Computed values

Q: What does r2SCAN give for Mn_Ru at the Σ7 (321)[-111] STGB in CsCl-type RuAl (number of solute atoms per unit GB area = 1.0 nm⁻²) (remark: not checked against measurements)?
A: The segregation energy from the same sort of site in bulk RuAl (negative if bound) (most stable site) is -0.17 eV.